With our DFT code (r2SCAN), we obtain for ⅓ Cl + ⅓ H + ⅓ SiH3 on Si(111) at −2.5% strain an ionization energy of 4.87 eV and an E_vac − E_CBM of 4.40 eV.

Calculations on diamond (111) terminated with 2/3 F and 1/3 H under −2% strain with HSE06 yield an ionization energy of 7.18 eV and an E_vac − E_CBM of 1.85 eV.

Calculations on ⅔ H + ⅓ I on Ge(111) with VASP (HSE06) yield an ionization energy of 5.12 eV and an E_vac − E_CBM of 4.37 eV.

With our DFT code (r2SCAN), we obtain for the CH₃-functionalized Si(111) surface strained by +0.5% an ionization energy of 3.85 eV and an E_vac − E_CBM of 3.12 eV.

With our DFT code (r2SCAN), we obtain for zinc-blende SiC(111) with CN bound to its Si face (strain −1%) an ionization energy of 10.8 eV and an E_vac − E_CBM of 9.17 eV.

With our DFT code (r2SCAN), we obtain for Ge(111) terminated with 2/3 ML CH₃ and 1/3 ML SiH₃ under +0.5% strain an ionization energy of 3.96 eV.

Calculations on Cl/Si(111) with VASP (HSE06) yield an ionization energy of 6.12 eV and an E_vac − E_CBM of 4.95 eV.